Ca$_{7}$Pt$_{2}$Au$_{2}$ (Imm2)
functional: r²SCAN
elastic constant (C44): 10.7 GPa
elastic constant (C55): 27.7 GPa
elastic constant (C66): 24.1 GPa

PdSiSeS$_{2}$ (C2/m)
functional: r2SCAN+rVV10
elastic constant (C11): 35.9 GPa
elastic constant (C12): 9.9 GPa
elastic constant (C13): 12.1 GPa
elastic constant (C22): 142 GPa
elastic constant (C23): 18.6 GPa
elastic constant (C33): 33.3 GPa

τ-boride Tm$_{2}$Ni$_{21}$B$_{6}$
functional: r²SCAN
elastic constant (C11): 330 GPa
elastic constant (C12): 168 GPa
elastic constant (C44): 91.4 GPa

Zr$_{3}$Pd$_{4}$Bi$_{4}$ (Pm)
functional: r²SCAN
elastic constant (C11): 100 GPa
elastic constant (C12): 63.8 GPa
elastic constant (C13): 72.1 GPa
elastic constant (C22): 131 GPa
elastic constant (C23): 85.9 GPa
elastic constant (C33): 129 GPa

Zr$_{4}$PdAg (Cmmm)
functional: r²SCAN
elastic constant (C11): 159 GPa
elastic constant (C12): 104 GPa
elastic constant (C13): 92.3 GPa
elastic constant (C22): 152 GPa
elastic constant (C23): 103 GPa
elastic constant (C33): 158 GPa

CuNiSbS$_{4}$ (Imma)
functional: r²SCAN
elastic constant (C11): 140 GPa
elastic constant (C12): 40.1 GPa
elastic constant (C13): 63.7 GPa
elastic constant (C22): 165 GPa
elastic constant (C23): 65.9 GPa
elastic constant (C33): 128 GPa

Sc$_{5}$NbN$_{6}$ (C2/m)
functional: r²SCAN
elastic constant (C44): 180 GPa
elastic constant (C55): 179 GPa
elastic constant (C66): 178 GPa
elastic constant (C15): -0.5 GPa
elastic constant (C25): 1.8 GPa
elastic constant (C35): -0.4 GPa

C18H18N4NiO6 (P-1)
functional: r2SCAN+rVV10
elastic constant (C44): 6.7 GPa
elastic constant (C55): 5.1 GPa
elastic constant (C66): 15.9 GPa
elastic constant (C14): -2.3 GPa
elastic constant (C15): -2.9 GPa
elastic constant (C16): 2.3 GPa